Ir1 Sb2 [P2_1/c], at 600 K by r²SCAN → κ_lat 8.8 W/(m·K), isotope-pure lattice thermal conductivity (LTC) 8.8 W/(m·K), lattice thermal conductivity including grain-boundary scattering (100 nm grains) 5.3 W/(m·K), lattice component of thermal diffusivity 4.8 mm²/s, CV per unit volume 1.83 MJ/(m³ K), heat-capacity-weighted anharmonic linewidth-to-frequency ratio in percent 0.55
Gd2 O7 Si2 [P4_12_12], at 600 K by r²SCAN → κ_lat 2.5 W/(m·K), isotope-pure lattice thermal conductivity (LTC) 2.5 W/(m·K), lattice thermal conductivity including grain-boundary scattering (100 nm grains) 2.0 W/(m·K), lattice component of thermal diffusivity 0.85 mm²/s, CV per unit volume 2.92 MJ/(m³ K), heat-capacity-weighted anharmonic linewidth-to-frequency ratio in percent 3.1
B1 F1 Se1 [P3m1], at 600 K by r2SCAN+rVV10 → κ_lat (a axis) 8.6 W/(m·K), LTC along the b-axis 8.6 W/(m·K)
K3 P11 [Pbcn], at 300 K by r2SCAN+rVV10 → κ_lat 0.52 W/(m·K), isotope-pure lattice thermal conductivity (LTC) 0.52 W/(m·K), lattice thermal conductivity including grain-boundary scattering (100 nm grains) 0.42 W/(m·K), lattice component of thermal diffusivity 0.38 mm²/s, CV per unit volume 1.36 MJ/(m³ K), heat-capacity-weighted anharmonic linewidth-to-frequency ratio in percent 3.4